DFT results

| Crystal | Symmetry | Case | Functional | Shortest Bi–Bi distance [Å] |
|---|---|---|---|---|
| BiSb₁₁Te₁₂ | C2/m | far configuration | r2SCAN+D3(BJ) | 7.730 |